the aqueous cleavage of the Si-O bond of Si(CH3)3-OSiH3 (a cluster model of a low-k organosilicate) by water (helped by H2SO4), 3 further explicit waters, etchant at 1 mol/L, its parts already together, associative path
functional: r2SCAN-D4/SMD//B3LYP-D4
remark: this method missed its lab check
Gibbs energy of the reactant complex relative to the separated reactants (25 °C): 24.3 kJ/mol
Gibbs energy of the first transition state relative to the separated reactants (Si-O forms and H transfer, 25 °C): 95.7 kJ/mol
Gibbs energy of the intermediate relative to the separated reactants (adduct, 25 °C): 90.5 kJ/mol
Gibbs energy of the second transition state relative to the separated reactants (Si-O breaks and H transfer, 25 °C): 91.2 kJ/mol
Gibbs energy of the product complex relative to the separated reactants (25 °C): 30.9 kJ/mol